Calculated properties

Au3Y3Se4S2 (R3, No. 146) | PBE | volumetric mass density: 6.421 g cm⁻³ | average distance from each atom to its closest neighbor: 2.643 Å | cell parameter a: 7.807 Å | unit-cell parameter c: 18.19 Å | mean S–neighbor distance (4 nearest neighbors): 2.637 Å | mean Se–neighbor distance (4 nearest neighbors): 2.743 Å
NbV3 (Fm-3m) | PBE | volumetric mass density: 6.958 g cm⁻³ | average distance from each atom to its closest neighbor: 2.670 Å | cell parameter a: 6.167 Å | mean V–neighbor distance (8 nearest neighbors): 2.670 Å | mean Nb–neighbor distance (8 nearest neighbors): 2.670 Å
ordered MgGe0.5Si0.5O3 (R3, No. 146) | PBE | volumetric mass density: 4.266 g cm⁻³ | average distance from each atom to its closest neighbor: 1.867 Å | cell parameter a: 4.901 Å | unit-cell parameter c: 13.77 Å | mean Mg–neighbor distance (3 nearest neighbors): 2.026 Å
ordered BeZn0.5Cd1.5Te3 (P1, No. 1) | PBEsol | volumetric mass density: 5.743 g cm⁻³ | average distance from each atom to its closest neighbor: 2.542 Å | cell parameter a: 7.481 Å | b lattice parameter: 7.483 Å | unit-cell parameter c: 7.520 Å | mean Zn–neighbor distance (4 nearest neighbors): 2.639 Å
ordered Na0.25Li0.75NbO3 (R3, No. 146) | PBEsol | volumetric mass density: 4.611 g cm⁻³ | average distance from each atom to its closest neighbor: 1.938 Å | cell parameter a: 5.238 Å | unit-cell parameter c: 27.62 Å | mean Li–neighbor distance (6 nearest neighbors): 2.183 Å | mean Na–neighbor distance (6 nearest neighbors): 2.349 Å
SnGe2N4 (P2_1/m, No. 11) | PBEsol | volumetric mass density: 5.526 g cm⁻³ | average distance from each atom to its closest neighbor: 1.866 Å | cell parameter a: 8.269 Å | b lattice parameter: 3.190 Å | unit-cell parameter c: 8.338 Å | β angle of the conventional unit cell: 119.0 °
ordered LuAl0.75Ga0.25O3 (R3, No. 146) | PBE | volumetric mass density: 7.652 g cm⁻³ | average distance from each atom to its closest neighbor: 2.006 Å | cell parameter a: 5.284 Å | unit-cell parameter c: 28.07 Å | mean Al–neighbor distance (6 nearest neighbors): 1.988 Å | mean Ga–neighbor distance (6 nearest neighbors): 2.074 Å
ordered ZrGe0.5Si1.5O6 (P2, No. 3) | r²SCAN | volumetric mass density: 3.285 g cm⁻³ | average distance from each atom to its closest neighbor: 1.678 Å | cell parameter a: 5.593 Å | b lattice parameter: 5.590 Å | unit-cell parameter c: 8.707 Å | β angle of the conventional unit cell: 99.37 °
ordered Na2Se0.5S0.5 (P4/mmm, No. 123) | PBEsol | volumetric mass density: 2.317 g cm⁻³ | average distance from each atom to its closest neighbor: 2.851 Å | mean S–neighbor distance (8 nearest neighbors): 2.842 Å | mean Se–neighbor distance (8 nearest neighbors): 2.897 Å
Co2NiSn2S2 (cobalt nickel tin sulfide) (C2/m, No. 12) | PBEsol | volumetric mass density: 7.469 g cm⁻³ | average distance from each atom to its closest neighbor: 2.291 Å | cell parameter a: 9.166 Å | b lattice parameter: 5.322 Å | unit-cell parameter c: 5.336 Å | β angle of the conventional unit cell: 125.2 °
Sc5Ga3O12 (scandium gallium oxide) (R3, No. 146) | PBE | volumetric mass density: 4.639 g cm⁻³ | average distance from each atom to its closest neighbor: 1.999 Å | cell parameter a: 5.253 Å | unit-cell parameter c: 28.12 Å | mean Sc–neighbor distance (6 nearest neighbors): 2.132 Å | mean Ga–neighbor distance (6 nearest neighbors): 2.057 Å
ordered Ti2Sn0.5Ge0.5O6 (C222, No. 21) | PBEsol | volumetric mass density: 2.678 g cm⁻³ | average distance from each atom to its closest neighbor: 1.792 Å | cell parameter a: 5.705 Å | b lattice parameter: 9.902 Å | unit-cell parameter c: 12.62 Å | mean Sn–neighbor distance (4 nearest neighbors): 1.933 Å
SiGe (Cmc21) | r²SCAN | volumetric mass density: 3.929 g cm⁻³ | average distance from each atom to its closest neighbor: 2.396 Å | mean Si–neighbor distance (4 nearest neighbors): 2.400 Å | mean Ge–neighbor distance (4 nearest neighbors): 2.400 Å
ordered Hf0.5Ti0.5SiO4 (Immm, No. 71) | PBE | volumetric mass density: 5.741 g cm⁻³ | average distance from each atom to its closest neighbor: 1.853 Å | cell parameter a: 5.772 Å | b lattice parameter: 6.337 Å | unit-cell parameter c: 6.492 Å | mean Ti–neighbor distance (6 nearest neighbors): 1.978 Å
Mg2ZnAs2P4 (P-42m, No. 111) | r²SCAN | volumetric mass density: 3.295 g cm⁻³ | average distance from each atom to its closest neighbor: 2.486 Å | cell parameter a: 5.808 Å | unit-cell parameter c: 5.792 Å | mean Mg–neighbor distance (4 nearest neighbors): 2.563 Å | mean Zn–neighbor distance (4 nearest neighbors): 2.444 Å
YLu3O3S3 (Pm, No. 6) | PBEsol | volumetric mass density: 7.068 g cm⁻³ | average distance from each atom to its closest neighbor: 2.326 Å | cell parameter a: 6.396 Å | b lattice parameter: 3.708 Å | unit-cell parameter c: 7.533 Å | β angle of the conventional unit cell: 94.60 °